Computed values

compound & symmetry & case & functional & remark & result \\
\hline
orthorhombic NbMoSSe3 & Pmm2 & - & MGGAC & - & density of states within about 0.4 eV of the Fermi level 0.432 states/eV per atom \\
triclinic NaBH3 & P-1 & - & DFT (PBEsol) & - & hole mass (harmonic mean over directions) 1.382 m_e; shear modulus (Hill average) 9.89 GPa; Young's modulus (Hill average) 26.03 GPa; Poisson's ratio (Hill average) 0.316; longitudinal speed of sound in a polycrystal 5.293 km/s \\
monoclinic MgAl2Nb6C3 & Cm & - & DFT (PBEsol) & doubtful: it relaxed to a cell whose proportions differ from the given one's by over 8% & volume 15 Å³ per atom \\
orthorhombic VNi & Pnma & Ti incorporated on the vanadium sublattice (Ti(V)) (10-fold site), substituted fraction x = 1/16 & hybrid DFT (HSE06) & - & substitution energy -0.7 eV \\
tetragonal Ba4Ca5 & I4/mmm & neutral Ca vacancy (V(Ca)) (next to 6 Ba and 6 Ca), calcium-rich, 27 atoms/cell & DFT (PBEsol) & - & formation energy 1.0 eV \\
tetragonal BaYAg2 & P4/mmm & (110) face, film thickness 8.0 Å & MS-PBEl & - & density of states within about 0.2 eV of the Fermi level 1.020 states/eV per atom \\
CuFeCl3Br & P1 & Mn substituting for Fe, 1 in 4 & DFT (r2SCAN) & - & net spin moment of the cell 1 μB; largest spin moment on one atom 4.159 μB \\
BaSi7P10 & P1 & - & SOGGA & - & calculated widest gap near the Fermi level 0.666 eV; calculated gap between filled and empty levels 0.666 eV \\
orthorhombic CaCoS2 & Pmmn & - & PBEsol+DMFT & - & largest lasting moment of a d shell in the paramagnet 0.469 μB; largest instantaneous moment of a d shell 1.501 μB; mass enhancement of the quasiparticles 1.805 \\
triclinic Cd2ZnHg3S5Te & P1 & - & hybrid DFT (HSE06) & - & density 6.240 g/cm³; mean distance to the nearest neighbour 2.499 Å; lattice constant a 6.851 Å; lattice constant b 7.253 Å; lattice constant c 7.256 Å; mean distance from Zn to its 4 nearest neighbours 2.428 Å \\
Ca3Mg2In3 & Immm & (010) surface, 9.8 Å film & DFT (PBEsol) & - & calculated band gap 0.0 eV \\
triclinic AgCuGa2TeSe3 & P1 & - & hybrid DFT (HSE06) & - & volume 25 Å³ per atom \\
rhombohedral Cu7Al6 & R-3m & (10-11) face, film thickness 8.3 Å & SOGGA & doubtful: it includes the strain energy of another functional's geometry & surface energy 1.5 J/m² \\
monoclinic V4Cr5 & C2/m & - & SevenNet-l3i5 (machine-learned potential) & - & formation energy -0.1 eV per atom \\
monoclinic TaNb11 & P2/m & - & HSEsol & - & calculated band gap 0.0 eV \\
monoclinic EuAg4In8 & C2/m & Au incorporated on the Ag sublattice (Au(Ag)), substituted fraction x = 1/8 & DFT (r2SCAN) & - & density of states within about 0.4 eV of the Fermi level 0.436 states/eV per atom; spin polarisation near the Fermi level 25.55 %; net spin moment of the cell 14.08 μB; largest spin moment on one atom 6.976 μB \\